DFT results

[r2SCAN with spin-orbit coupling] CuIn₂Pt₂SbZr₃ [#119], temperature: 300, doping: 20: conductivity mass with 10²⁰ electrons per cm³ at 300 K = 0.77 mₑ, peak power factor with electrons at 300 K for 10 fs = 5.9 μW/(cm K²), peak power factor with electrons at 300 K for 10 fs along the best axis = 8.5 μW/(cm K²), conductivity mass with 10²⁰ holes per cm³ at 300 K = 1.39 mₑ, peak power factor with holes at 300 K for 10 fs = 8.9 μW/(cm K²), peak power factor with holes at 300 K for 10 fs along the best axis = 10.4 μW/(cm K²)